DFT results

Calculations on a complex of a hydrogen interstitial and an yttrium dopant on a hafnium site in ordered Hf<sub>0.5</sub>Zr<sub>0.5</sub>O<sub>2</sub> (space group No. 7) (polar orthorhombic phase, Hf and Zr in alternate (001) planes, charge -1, spin 1/2, about C1 symmetry, nucleus: Hf with 7 O at 2.06 to 2.20 Å, 3.38 Å from the atom with the most spin) with r2SCAN on HSE06 geometries (remark: hardly checked against measurements for such a metal; this charge is never the stable one; the isotropic part lacks core polarization) yield an A<sub>iso</sub>(¹⁷⁷Hf) of -10.1 MHz and a dipolar ¹⁷⁷Hf hyperfine coupling constant T (A∥ = a<sub>iso</sub> + 2T) of 1.37 MHz.
Calculations on W on Hf's site next to interstitial O in monoclinic HfO2 (space group P21/c) (charge +1, spin 1/2, about C1 symmetry, nucleus: Hf with 7 O at 2.05 to 2.27 Å, 3.05 Å from the atom with the most spin) with DD-PBE0 on HSE06 geometries (remark: this charge is never the stable one; the isotropic part lacks core polarization) yield an A<sub>iso</sub>(¹⁷⁷Hf) of -10.4 MHz and a dipolar ¹⁷⁷Hf hyperfine coupling constant T (A∥ = a<sub>iso</sub> + 2T) of -0.35 MHz.
Calculations on a complex of a vacancy on the oxygen sublattice and a boron dopant on a silicon site in zircon-type HfSiO<sub>4</sub> (charge +2, spin 1/2, about Cs symmetry, nucleus: Hf with 7 O at 2.08 to 2.25 Å, 2.25 Å from the atom with the most spin) with DD-PBE0 on HSE06 geometries (remark: the isotropic part lacks core polarization) yield an A<sub>iso</sub>(¹⁷⁷Hf) of -16.6 MHz and a dipolar ¹⁷⁷Hf hyperfine coupling constant T (A∥ = a<sub>iso</sub> + 2T) of -0.84 MHz.
With HSE06, we obtain for a complex of a silicon dopant on an aluminum site and a hafnium dopant on an aluminum site in theta-Al<sub>2</sub>O<sub>3</sub> (charge -1, spin 1/2, on the Al site with 4 O at a mean 1.77 Å and the Al site with 6 O at a mean 1.93 Å, about Cs symmetry, nucleus: Hf with 6 O at 2.03 to 2.35 Å, part of the defect and with the most spin) (remark: hardly checked against measurements for such a metal; the orbital term is left out, and may be large; the isotropic part lacks core polarization) an A<sub>iso</sub>(¹⁷⁷Hf) of 55.0 MHz and a dipolar ¹⁷⁷Hf hyperfine coupling constant T (A∥ = a<sub>iso</sub> + 2T) of 11.7 MHz.